- SnZnO2 (P3m1), at 12 GPa: PET-OMat-S (machine-learned potential) volume 13.6 Å³ per atom